Computed values

Compound; Case; Functional; Remark; EC,K − E_CBM (undoped host) [eV]; Doping-induced change in the separation of the K conduction valley from the CB minimum [eV]
2H-MoS2 (P63/mmc) substitutionally doped with iodine to 7.7×10²⁰ cm⁻³ (2.08% of the sulfur sites); ordered uncharged dopants in a bulk layered crystal, r2SCAN+rVV10-optimized lattice of the undoped material, spin-orbit effects ignored; LAK on r²SCAN+rVV10 geometries; "not checked against measurements; its carriers are neither clearly free nor bound"; 0.039; 0.104